Computed values

r2SCAN+rVV10 gives Cs2PdSb2 (010) (Cmcm, #63) (terminated by Cs over CsSb2) an isotropic surface stress f (tensile positive) of 0.3 N/m.

DFT (r2SCAN) predicts that the (100) surface of In3SeS3 (I-43m) (ending in In3SeS2 over S) has an isotropic surface stress f (tensile positive) of 0.7 N/m.

DFT (r2SCAN) predicts that the (001) surface of PdSe (P42/m) (ending in half a plane of Pd over 2 Se) has an isotropic surface stress f (tensile positive) of 0.0 N/m.

DFT (r2SCAN) gives face-centered cubic Pb (100) (terminated by Pb over Pb) an isotropic surface stress f (tensile positive) of 0.3 N/m.

DFT (r2SCAN) predicts that the (001) surface of TiIrP (Pnma) (ending in Ir over P) has an isotropic surface stress f (tensile positive) of 3.0 N/m.

DFT (r2SCAN) predicts that AgInSe2 (10-14) (R-3m, #166) (terminated by AgInSe2 over AgInSe2) has an isotropic surface stress f (tensile positive) of 0.9 N/m.

DFT (r2SCAN) gives the (001) surface of YNiAl2 (Cmcm) (ending in Al over YNi) an isotropic surface stress f (tensile positive) of 1.1 N/m.

DFT (r2SCAN) predicts that the (101) surface of ZrCuSiAs-type LaZnAsO (P4/nmm) (ending in La over ZnO) has an isotropic surface stress f (tensile positive) of 0.5 N/m.